Formula & System & Functional & Remark & ΔEr (each adsorbed species calculated separately) [eV] \\
\hline
the reaction N2* → 2 N* on Rh(100) & - & optB88-vdW//rev-vdW-DF2 & not checked against measurements & -0.36 \\
Ir(acac)2* + O* → Ir(acac)* + CH₃C(O)₂CHC(CH₃)O* on Ir(100) & acac: acetylacetonate & RPBE//rev-vdW-DF2 & this method puts whole depositions too far uphill & 0.18 \\